| formula | space group | method | average volume per atom [A^3/atom] |
|---|---|---|---|
| Ge5Si3C2 | Imm2, #44 | PET-OMAD-S (machine-learned potential) | 17 |